Formula & System & Functional & Carbon–silicon bond length in the adsorbate [Å] & Silicon–hydrogen bond length in the adsorbate [Å] \\
\hline
SiH(CH₃)₃ on Cl/Mo(110) at an Cl precoverage of 8.0 atoms/nm² & surface cell area 1.12 nm² & rev-vdW-DF2 & 1.88 & 1.50 \\